Calculated properties

crystal, symmetry, experiment, functional, remark, result
SmK3As2S8, #15, -, B3LYP, -, unit cell dimension a 10.684 Å; length of lattice vector b 19.934 Å; c-axis lattice parameter 9.216 Å; angle between the a and c axes 118.04 deg
ZnErCsTe3, #63, "band gap 2.12 eV (orthorhombic, approximate)", B3LYP, 4f levels left out, calculated minimum direct band gap 2.59 eV